Calculated properties

We ran r2SCAN on GaBN2 (R3m) (at a pressure of 20 GPa) (remark: without LO-TO splitting) and found that its ω_max(Γ) is 1143 cm-1.
We ran PBE+U on SrSnTi2O6 (P4mm) (remark: doubtful) and found that its hole effective mass (harmonic mean over directions) is 0.843 m₀.